Calculated properties

K2AuCoO4 [Amm2], (010) surface, 4.4 Å film / r2SCAN / net magnetization: 0.25 μB per atom
ErOF [R-3m] / CAM-B3LYP / net magnetization: 1.00 μB per atom
Mn3Rh2Pt [P-3m1], (10-10) surface, 7.4 Å film / HSE06 / net magnetization: 2.48 μB per atom
Co5Ta (100) [Cmmm], 3.6 Å thick film / LDA / net magnetization: 1.01 μB per atom
Ni2Co2Ru3 (10-11) [R-3m], 8.9 Å thick film / r2SCAN / net magnetization: 1.13 μB per atom
La2GdO3, (10-10) slab, approximately 9 Å thick, indexed in the unit cell of the ordered structure / HSE06 / net magnetization: 1.21 μB per atom
Fe2NiSe4 [C2/m] / r2SCAN (remark: doubtful) / net magnetization: 0.55 μB per atom
SnMnSe4 [P2/m], 2D sheet, 2-layer slab / PBEsol+SOC / net magnetization: 0.48 μB per atom
MnW4 (100) [I4/m], 3.4 Å thick film / r²SCAN+rVV10 / net magnetization: 0.64 μB per atom
Ru6V5Mg, (001) slab, ~13 Å thick ({110} of the parent cubic lattice), outermost Ru replaced by Fe / PBEsol (remark: doubtful) / net magnetization: 0.07 μB per atom
PtCo2 (110) [I4/mmm], 3.7 Å thick film / BEEF-vdW / net magnetization: 1.44 μB per atom
TaCrC2 (110) [P4/mmm], 10.8 Å thick film / LDA / net magnetization: 0.20 μB per atom
Mn2As [F-43m], (110) surface, 3.9 Å film / LDA (remark: doubtful) / net magnetization: 0.33 μB per atom
FeF2, (001) slab, roughly 10 angstroms thick / HSE12s (remark: not the ground state) / net magnetization: 1.33 μB per atom
Cu2Au8Mn [C2/m] / BEEF-vdW / net magnetization: 0.38 μB per atom
Rh2Co3Ni [C2/m] / PBEsol / net magnetization: 1.08 μB per atom
Ga4Co4Fe4NbTa3 [P-43m] / PBEsol / net magnetization: 0.25 μB per atom
BiRuPb2O6 (001) [P21/c], 4.2 Å thick film / r²SCAN+rVV10 (remark: not the ground state) / net magnetization: 0.10 μB per atom
VCo8 [I4/mmm] / r2SCAN (remark: doubtful) / net magnetization: 1.30 μB per atom
Cu2Ge3O8 [C2/m], (110) surface, 9.7 Å film / PBEsol+U (remark: not the ground state) / net magnetization: 0.15 μB per atom
Co3Fe2 [R-3m] / optPBE-vdW (remark: not the ground state) / net magnetization: 1.68 μB per atom
MnMgP (100) [P4/nmm], 5.6 Å thick film / HSEsol / net magnetization: 1.33 μB per atom
Ni3CoY2Ge4 [P-4m2] / r2SCAN / net magnetization: 0.12 μB per atom
PtFe4 (110) [I4/m], 9.2 Å thick film / HSE06 / net magnetization: 2.60 μB per atom
Pt5Cr (010) [Cmmm], 11.7 Å thick film / PBEsol / net magnetization: 0.42 μB per atom
CoYSb2 (100) [P4/nmm], 8.5 Å thick film / LDA / net magnetization: 0.08 μB per atom
Ni3Rh [P63/mmc] / PBEsol+SOC / net magnetization: 0.75 μB per atom
Zn2Cu2PdTi2 [R-3m] / PBEsol+SOC / net magnetization: 0.15 μB per atom
AuPd3Cr (110) [C2/c], 8.6 Å thick film / HSEsol (remark: not the ground state) / net magnetization: 0.81 μB per atom
V2HfO6 [C2/m] / HSE06 / net magnetization: 0.22 μB per atom
Mn2Rh3Sb [P-3m1], (10-10) surface, 11.3 Å film / r2SCAN / net magnetization: 1.55 μB per atom
Co2Ti3 (110) [P4/mmm], 4.2 Å thick film / r²SCAN+rVV10 (remark: doubtful) / net magnetization: 0.07 μB per atom